Simulation summary

A top Zr atom (originally bonded to already come out onto the surface, 6.4 Å from its site, and has 6 F) carrying 1 CH3 (the surface has 1 F fewer) on fluorinated monoclinic ZrO2(-111) surface at a F coverage of 18.0 nm⁻² (on a reconstructed surface, cell area 1.33 nm²) was studied in r²SCAN+rVV10 (remark: includes a rearrangement of the surface; the surface has many rebuilt forms, and lower ones may exist; the surface is metastable, as it has a lower form), where its atomic charge of Zr from Bader analysis equals 2.64 e, its Σq_Bader over the ligands equals -0.38 e, its outward displacement of the Zr atom equals -2.68 Å, its shortest Zr–surface bond length equals 2.04 Å and its number of surface bonds retained by the Zr atom equals 7.
An In atom (bonded to 5 O; to 6 O without the defect; 3.49 Å from the defect) at an O vacancy holding two H (charge 0; as two H on metals; the missing O was bonded to 1 In, 1 Ga and 2 Zn; nearest metals Zn at 1.9 Å, Ga at 1.9 Å, Zn at 2.2 Å, In at 2.8 Å and Ga at 3.4 Å) in amorphous In-Ga-Zn oxide (In:Ga:Zn = 3:1:2) was studied in r2SCAN (remark: not checked against measurements; a learned potential made the glass; with the core hole its sign may differ), where its initial-state chemical shift of the In 1s binding energy from its mean in the defect-free film equals -0.40 eV and its In 1s binding energy shift in the initial-state approximation, relative to the same atom without the defect equals -0.17 eV.
An O atom (in O2S; bonded to S, and to Si of the surface) of reacted SO2 (inserted into a surface Si-Si bond) on Si(100)-(2×1), with one Cl on each dimer atom (coverage 0.85 per nm²) was studied in HSE06 ΔSCF on r²SCAN+rVV10 geometries (remark: not checked against measurements; other products may be lower), where its O 1s binding energy shift relative to O bonded to S in gas-phase SO2 equals -2.39 eV.
Within ωB97M-V/SMD//B3LYP-D4, the third transition state in the aqueous cleavage of the Si-O bond of Si(OH)2F-OSiH3 (a cluster model of SiO2) by water (helped by F⁻) (3 further explicit waters, etchant at 1 mol/L, associative path; at this point: Si-O breaks and H transfer) is found to have a Wiberg bond index of the Si–O bond to the leaving group of 0.39, an IAO net charge q(Si) of the central atom of 1.91 e and an IAO charge on the leaving O of -0.92 e.